First-principles data

With r²SCAN+rVV10, we obtain for the etch step (*O)2SiF2 + HF(g) → (*O)SiF3 + *OH (HF breaking the Si-O back bond; once the site has reacted with 1 HF) on α-cristobalite SiO2(101) surface with a coverage of 4.9 F/nm² (1.63 nm² cell) a r(Si–F) (newly formed bond, product) of 1.58 Å and a r(O–H) (newly formed bond, product) of 0.97 Å.